r2SCAN+rVV10//rev-vdW-DF2 predicts that solid Fe(C7H16N3)2(tmeda) (C7H16N3 has SMILES CC(C)[N-]N=NC(C)(C)C) (molecular crystal, space group C2/c, 2 formula units per primitive cell) (remark: the same calculation in rev-vdW-DF2 missed its lab check on differences between like compounds) has a static sublimation energy (no vibrations) of 154.2 kJ/mol and a sublimation enthalpy at 298 K (estimated as the static energy minus 2RT) of 149.2 kJ/mol.

ωB97X-D3(BJ) gives gaseous AlH2F (name: fluorodihydridoaluminium) a zero-point energy of 0.421 eV.